An O atom (bonded to 1 In, 1 Ga and 1 Zn at 1.86 to 2.08 Å) in reduced-density amorphous InGaZnO4 (ρ = 4.75 g cm⁻³) (defect-free, quenched sample 4) was studied in r2SCAN meta-GGA (remark: such values missed their lab check; a learned potential made the glass), where its C_Q (e²qQ/h) of ¹⁷O equals 4.86 MHz and its asymmetry ηQ of the quadrupole coupling tensor equals 0.40.